First-principles data

Crystal	Symmetry	Case	Theory	Remark	Result
triclinic Ga₂AgLa₈	P1̄	neutral native gallium interstitial (Gaᵢ), 33-atom host supercell, chemical potentials taken from the elemental phases	OFR2	doubtful: it includes the strain energy of another functional's geometry	defect formation enthalpy ΔH_f -0.67 eV
orthorhombic SnRh₆Mg₅	Cmmm	-	HISS	-	calculated bandgap energy 0.00 eV